First-principles data

A neutral N monovacancy in orthorhombic La7 N2 Tl3 (Cmmm) (N-rich conditions) was studied in DFT-r2SCAN, where its formation energy equals 3.96 eV.
A neutral O monovacancy in tetragonal Nb4 O6 Rb1 (P4/mmm) (O-rich conditions) was studied in DFT-r2SCAN, where its formation energy equals 5.04 eV.
A neutral Te monovacancy in rhombohedral Sb1 Si1 Te3 (R-3) (Te-rich conditions) was studied in r²SCAN+rVV10, where its formation energy equals 1.67 eV.
Within r²SCAN+rVV10, a neutral Ag monovacancy in monoclinic Ag2 Cd1 Se2 Si1 Te2 (C2) (Ag-rich conditions) is found to have a formation energy of 0.29 eV.
A neutral Te vacancy in Ge3TeSe2 (P3m1) (Te-rich) was studied in r²SCAN+rVV10, where its formation energy equals 1.87 eV.
A neutral Ge monovacancy in monoclinic Ge1 Sc2 Te4 (C2/m) (Ge-rich conditions) was studied in r²SCAN+rVV10, where its formation energy equals 0.11 eV.
Within DFT-r2SCAN, a neutral Ga monovacancy in orthorhombic Ga1 P1 Y2 (Cmcm) (Ga-rich conditions) is found to have a formation energy of 2.29 eV.
Within DFT-r2SCAN, a neutral C monovacancy in trigonal Al1 C1 Cr1 V1 (P-3m1) (C-rich conditions) is found to have a formation energy of 0.90 eV.
A neutral O monovacancy in triclinic Ge1 O3 Sr1 (P-1) (O-rich conditions) was studied in DFT-r2SCAN, where its formation energy equals 3.51 eV.
Within DFT-r2SCAN, a neutral N monovacancy in rhombohedral C3 N1 Zr4 (R-3m) (N-rich conditions) is found to have a formation energy of 3.31 eV.
A neutral Mg monovacancy in tetragonal Bi2 Mg1 Sn1 (I-42d) (Mg-rich conditions) was studied in r²SCAN+rVV10, where its formation energy equals 1.38 eV.
Within DFT-r2SCAN, a neutral O vacancy in La2IrO6 (P212121) (O-rich) is found to have a formation energy of 2.65 eV.